At the r2SCAN+rVV10 level, N₂ adsorbate on a free graphene layer (coverage 0.77 per nm², intact) shows a min. nonbonded d(N···C), N in adsorbate, C in surface of 3.35 Å and a largest N-N bond length change upon adsorption of 0.001 Å.